Simulation summary

BaCuBi (P63/mmc) (r2SCAN structure) was studied in DFT-r2SCAN (remark: without dispersion, so weakly bound layers or chains may lie too far apart; its Fermi surface is small, so slight doping could change this greatly; it has a gap, or nearly one, in some functional, so may be no metal), where its G/A (ballistic) across (0001) equals 0.00465 ×10¹⁵ S/m², its G/A (ballistic) across (10-10) equals 0.00813 ×10¹⁵ S/m², its G/A (ballistic) across (11-20) equals 0.00819 ×10¹⁵ S/m² and its G/A (ballistic) across (10-11) equals 0.00775 ×10¹⁵ S/m². an isolated pair of neutral He and Kr atoms (lowest electronic state found, spin-unrestricted) was studied in scalar-relativistic r²SCAN, where its expectation value of the S² operator with the atoms 0.3 Å apart equals 0.00, its expectation value of the S² operator with the atoms 0.35 Å apart equals 0.00, its expectation value of the S² operator with the atoms 0.4 Å apart equals 0.00, its expectation value of the S² operator with the atoms 0.45 Å apart equals 0.00, its expectation value of the S² operator with the atoms 0.5 Å apart equals 0.00 and its expectation value of the S² operator with the atoms 0.6 Å apart equals 0.00. An O atom (bonded to 2 In and 1 Ga at 1.82 to 2.11 Å) (the higher in coupling of 2 such) in a-InGaZnO4 (low density, 4.75 g/cc) (melt-quench model no. 5, without defects) was studied in HSE06 on r²SCAN geometries (remark: such values missed their lab check; a learned potential made the glass), where its nuclear quadrupole coupling constant C_Q of ¹⁷O equals 5.52 MHz. Within ωB97M-V//ωB97X-D3(BJ), gaseous GeCl3(NEt2) (name: trichloro(diethylamino)germane) (remark: not checked against measurements; the ion is at best metastable) is found to have an adiabatic ionization energy of 8.24 eV. Within scalar-relativistic r²SCAN, an isolated neutral Rb–Ta atom pair (energetically lowest electronic state obtained) is found to have an energy of the HOMO with the atoms 0.35 Å apart of -3.59 eV, an energy of the HOMO with the atoms 0.4 Å apart of -4.14 eV, an energy of the HOMO with the atoms 0.45 Å apart of -4.12 eV, an energy of the HOMO with the atoms 0.5 Å apart of -4.85 eV, an energy of the HOMO with the atoms 0.6 Å apart of -4.78 eV and an energy of the HOMO with the atoms 0.7 Å apart of -4.68 eV. Within r²SCAN on HSE06 geometries, the N_O–V_O complex in zinc oxide (charge 0, spin 1/2, about Cs symmetry, nucleus: Zn with 1 N at 1.87 Å and 2 O at 1.96 Å, 3.39 Å from the atom with the most spin) (remark: this charge is never the stable one) is found to have a quadrupole coupling constant of ⁶⁷Zn of 53.2 MHz and a ∫(ρ↑ − ρ↓) dV over the atom's Voronoi cell of 0.068 electrons. Ga-doped wurtzite Al0.75Sc0.25N with Ga on 16.7% of cation sites ((0001) film, εxx = εyy = +1%, single SQS cell (Al28Sc12Ga8N48)) was studied in DFT-PBEsol (remark: the same calculation in r2SCAN+rVV10 missed its lab check), where its high-frequency dielectric constant perpendicular to the c axis equals 5.42 and its out-of-plane optical dielectric constant (parallel to c) equals 5.69. Ir(CH2CHCH2)(CO)3 on Al/Ir-terminated IrAl(110) was studied in optB88-vdW//rev-vdW-DF2 (remark: the same calculation in rev-vdW-DF2 missed its lab check; some starts fell apart, so it may be short-lived), where its chemisorption or physisorption energy (negative if bound) equals -3.50 eV and its formation energy (reference phases: Ir(s), CH4(g), H2O(g), H2(g)) equals 5.88 eV. Within DFT-r2SCAN, an In atom (neighbours O at 2.06, 2.13, 2.14, 2.19 and 2.20 Å; nearest metal Zn at 2.92 Å; 3.22 Å from the defect) at an O vacancy (charge +1; the missing O was bonded to 1 In and 3 Zn; nearest metals Zn at 1.7 Å, In at 1.8 Å, Zn at 2.2 Å, Zn at 2.7 Å and In at 3.2 Å) in In-Zn-O in the amorphous phase (In:Zn at. ratio 1:2) (remark: not checked against measurements; a learned potential made the glass; it may ionize in a larger cell; this method's Ga and In couplings were 30 to 70% too small in two measured radicals; the isotropic part lacks core polarization; this form is never the stable one in HSE06) is found to have a ¹¹⁵In isotropic hyperfine coupling constant of 201 MHz, a smallest-magnitude eigenvalue of the In-115 hyperfine matrix of 196 MHz, a principal ¹¹⁵In hyperfine coupling constant of intermediate magnitude of 197 MHz and a principal value of A(¹¹⁵In) with the largest magnitude of 208 MHz. an isolated neutral Mg–Pt atom pair (lowest-lying state found, unrestricted orbitals) was studied in scalar-relativistic LDA (remark: unlike r2SCAN's), where its net number of unpaired electrons at 0.5 Å equals 0.00. Within DFT-r2SCAN, C on O's site next to C on O's site in monoclinic HfO2 (P21/c) (charge 0, on the O site with 4 Hf at 2.14 to 2.25 Å and the O site with 3 Hf at 2.04 to 2.14 Å) (remark: such values missed their lab check, which had only other elements; the frozen core may make Hf's shifts 10 to 20% too large) is found to have an average change in hafnium 4f binding energy from its perfect-crystal value for 2 atoms 2.0 Å from the defect center (initial-state approximation) of -1.00 eV, an initial-state ΔBE(Hf 4f) vs. defect-free crystal (single atom at r = 2.7 Å from defect center) of 0.18 eV, a hafnium 4f initial-state core-level shift (CLS) in binding energy with respect to the pristine crystal, for the one atom with the lower value among 2 inequivalent types 3.1 Å from the center of the defect of 0.22 eV and a Hf 4f BE(defective) − BE(pristine), initial state only, single atom, higher-valued of 2 kinds of site at 3.1 Å from the defect centre of 0.36 eV. Within r²SCAN-D4//PBE0-D3(BJ), the gas-phase reaction B(NH2)(NMe2)2 → B(NH2)(NMe2) + NMe2 (remark: not checked against measurements) is found to have a reaction enthalpy for bond cleavage at 298 K of 418.3 kJ mol⁻¹. Within PBE0-D4//rev-vdW-DF2, the sublimation In2(CH2SiMe3)4(OSiMe3)2(s) → In2(CH2SiMe3)4(OSiMe3)2(g) (CH2SiMe3 has SMILES C[Si](C)(C)[CH2-]) (crystalline molecular solid, P-1 symmetry, primitive-cell Z = 2) (remark: the same calculation in rev-vdW-DF2 missed its lab check on differences between like compounds) is found to have an electronic sublimation energy (no vibrational corrections) of 140.9 kJ mol⁻¹, a heat of sublimation at 298 K (approximated as static energy − 2RT) of 135.9 kJ mol⁻¹ and a change in D4 dispersion energy on sublimation (static, gas minus crystal) of 169.0 kJ mol⁻¹. Within B3LYP-D4/C-PCM with 12 explicit outer waters, the water-solvated dianion C2O4²⁻ (singlet; ligand, in any protonation state: oxalate) is found to have an avg. no. of H-bonds donated to outer H₂O of 0.0 and a mean number of HOH···solute hydrogen bonds from the outer waters of 8. A surface N atom (bonded to 2 H and Si, and to Hf of the adsorbate; donating an H bond to N; level with the adsorbate-free surface's top heavy atom) beside intact adsorbed Hf(OMe)4 on (0001) face of beta-Si3N4 bearing 6.0 NH2 and 6.0 NH species per square nanometre (coverage 0.67 × 10¹⁴ cm⁻²) was studied in r²SCAN ΔSCF on r²SCAN+rVV10 geometries (remark: its lab check passed, but had no case like this), where its N 1s XPS binding energy referred to the vacuum level of the surface before adsorption and calibrated to a single measured peak equals 402.46 eV, its N 1s core-level shift with respect to the substrate line equals 2.04 eV, its initial-state contribution to the substrate-referenced nitrogen 1s binding-energy shift equals 1.32 eV and its relaxation contribution to the N 1s chemical shift with respect to the substrate peak equals 0.72 eV. an isolated neutral V–Br atom pair (lowest electronic state found, positive when Br carries the partial positive charge) was studied in scalar-relativistic r²SCAN, where its dipole moment at a separation of 1.2 Å equals -0.06 D, its dipole moment at a separation of 1.3 Å equals -0.58 D, its dipole moment at a separation of 1.4 Å equals -0.89 D, its dipole moment at a separation of 1.5 Å equals -1.04 D, its dipole moment at a separation of 1.6 Å equals -1.44 D and its dipole moment at a separation of 1.8 Å equals -1.90 D. Within RPBE + Boltzmann transport, tetragonal MgIn (P4/mmm) (remark: the same calculation in r2SCAN missed its lab check) is found to have an EMFP at 295 K, ∥ a (ρλ product / phonon-limited resistivity) of 13.5 nm, an electron mean free path λ along c at 295 K, from the ρλ product and the phonon-limited resistivity of 12.3 nm, a current-weighted electron mean free path along the a axis at 295 K of 14.0 nm and a current-weighted average electronic mean free path in the c direction at 295 K of 12.8 nm. an isolated neutral Ca–Ir atom pair (zero of energy at infinitely separated atoms, lowest electronic state obtained) was studied in scalar-relativistic ωB97M-V (remark: not checked against measurements), where its pair potential V(r) at r = 0.7 Å equals 658.4 eV, its pair potential V(r) at r = 0.8 Å equals 384.3 eV and its pair potential V(r) at r = 0.9 Å equals 228.6 eV. the combined attack of HF and H3O⁺ on a SiF3-OSi(OH)F2 cluster representing SiO2 with Si–O bond rupture in aqueous medium (3 additional explicit water molecules, 1 M preassociated etchant, associative pathway) was studied in ωB97M-V/C-PCM//B3LYP-D4 (remark: this method missed its lab check), where its relative Gibbs energy of the post-reaction complex (25 °C, separated reactants as zero) equals 57.4 kJ mol⁻¹. A surface O atom (bonded to 3 Zr; 0.4 Å below the surface's top heavy atom; one of 6 alike) of bare, unpassivated (-111) surface of the monoclinic polymorph of ZrO2 was studied in HSE06 ΔSCF on r²SCAN+rVV10 geometries (remark: its lab check passed, but had no case like this), where its oxygen 1s ionisation energy referred to the vacuum level and calibrated against one measured line equals 534.89 eV and its O 1s core-level shift with respect to the substrate line equals -0.29 eV. Trichloro(cyclopentadienyl)hafnium adsorbed on a full inhibitor layer of butanethiol (bound by BuSH → C4H9S* + ½ H2; 5.7 per nm²), less one molecule per cell, on clean ruthenium (0001) surface (cell footprint 1.57 nm², gas pressure set to 10 Pa) was studied in transition-state theory on optB88-vdW//r²SCAN+rVV10 (remark: not checked against measurements; with estimated vibrations), where its log10 of the equilibrium fractional coverage by the intact molecule at 250 °C, ignoring reactions equals -7.8. Within RPBE//rev-vdW-DF2, RhCl(CO)* on CO-precovered Rh(211), 5.6 CO nm⁻² (surface cell area 1.07 nm²) (remark: the same calculation in rev-vdW-DF2 missed its lab check on clean surfaces; an adsorbed state may be short-lived) is found to have a reaction energy of formation from solid rhodium and the gases CH4, H2O, HCl and H2 of 1.66 eV and a ΔΔE_ads vs. clean surface (positive = weaker binding) of 1.23 eV. the formation of CH3* and SiH3* from SiH3CH3* on (021)-oriented C49-TiSi2 with silicon termination (axis convention a < c < b) was studied in r²SCAN+rVV10//rev-vdW-DF2 (remark: not checked against measurements), where its ΔrE for separately adsorbed species equals -1.31 eV. Within HSE06 on r²SCAN geometries, an O atom (bonded to 1 Ga and 2 Zn; 2.79 Å from the defect) at interstitial H (charge +1; as a hydroxyl; nearest metals Zn at 2.4 Å, In at 2.5 Å, Zn at 2.6 Å, In at 2.7 Å and Ga at 3.0 Å) in amorphous mixed oxide of indium, gallium and zinc in the atomic proportions 4:2:3 (remark: such values missed their lab check; a learned potential made the glass) is found to have a nuclear quadrupole coupling constant C_Q of ¹⁷O of 4.79 MHz. Within RPBE, Al_Ru at the RuAl(110)//Ti(0001) CSL interface (one antisite atom per 1.26 nm², matched at 10:18 surface cells, rotated by 5.3°, Ti strained by -2.2% and -4.2%) (remark: not checked against measurements; an idealized interface, with no sites tried inside the Ti; a lower structure may exist; a lower, rearranged form isn't counted) is found to have a solute segregation energy to the energetically preferred site from a substitutional site in bulk RuAl (negative if bound) of 0.08 eV. Within DFT-r2SCAN, hexagonal YNiP (P6_3/mmc) (cell and coordinates from the r²SCAN meta-GGA) is found to have a G/A (ballistic) across (0001) of 0.383 ×10¹⁵ S/m², a G/A (ballistic) across (10-10) of 0.488 ×10¹⁵ S/m², a G/A (ballistic) across (11-20) of 0.485 ×10¹⁵ S/m² and a G/A (ballistic) across (10-11) of 0.485 ×10¹⁵ S/m². Gd-doped wurtzite Al0.67Sc0.33N with Gd on 8.33% of cation sites (zero pressure, one Al28Sc16Gd4N48 SQS, single-domain state) was studied in DFT (LDA) (remark: not checked against measurements), where its elastic stiffness C11 equals 272 GPa, its elastic stiffness C12 equals 154 GPa, its elastic stiffness C13 equals 138 GPa, its elastic stiffness C33 equals 184 GPa and its elastic stiffness C44 equals 92 GPa. Within RPBE + transition-state theory with a kT/h prefactor, a Si dangling bond (backed by two Si and one O) near the interface of HfO2/SiO2 on Si(001) (0.6 Å into the Si from interface 1, the upper (001) face of Si against SiO2, total charge 0, reaction: Si-H → bare Si + H on a nearby anion) (remark: one path at one site in one model; the same calculation in HSE06 missed its lab check) is found to have a log10 of the ZPE-corrected forward rate constant in s⁻¹ at 125 °C of -26.5 and a log10 of the ZPE-corrected forward rate constant in s⁻¹ at 400 °C of -10.2. Within r²SCAN+rVV10//rev-vdW-DF2, the reaction W(s) + WCl6(g) → 2 WCl3(s) (remark: this method missed its lab check, putting depositions too far uphill) is found to have a reaction energy (electronic) of -1.44 eV, a ΔrG at 200 °C, pi = 1 bar for every gas of -0.48 eV, a ΔrG at 300 °C, pi = 1 bar for every gas of -0.29 eV and a ΔrG at 400 °C, pi = 1 bar for every gas of -0.11 eV. Within rev-vdW-DF2, NH3 on HfN(100) with mixed Hf/N termination (surface cell area 1.03 nm²) (remark: not checked against measurements; the program warned about an electronic state) is found to have an average chemisorption or physisorption energy per adsorbate at 6.8 per nm², negative if bound of -0.99 eV, an average chemisorption or physisorption energy per adsorbate at 7.8 per nm², negative if bound of -0.94 eV, an average chemisorption or physisorption energy per adsorbate at 8.8 per nm², negative if bound of -0.86 eV and an average chemisorption or physisorption energy per adsorbate at 9.7 per nm², negative if bound of -0.77 eV. Within a collision-limit estimate on ωB97M(2)//PBE0-D3(BJ), the gas-phase reaction ZnFCl → ZnCl + F (remark: not checked against measurements) is found to have an upper-bound log10 k(p→∞) at 200 °C, with k in s⁻¹ of -38.4, an upper-bound log10 k(p→∞) at 300 °C, with k in s⁻¹ of -28.8 and an upper-bound log10 k(p→∞) at 400 °C, with k in s⁻¹ of -22.0. Within r²SCAN+rVV10, polar o-ZrO2 with 12.5% of the cations replaced by Sc and 3.12% of the O sites left vacant as compensation (0 GPa, Zr28Sc4O62 quasirandom supercell, single configuration) (remark: the polar phase is strongly distorted) is found to have a cell volume normalized per cation site of 33.79 Å3 and a mean polar shift of the anions from ideal fluorite positions of 0.211 Å.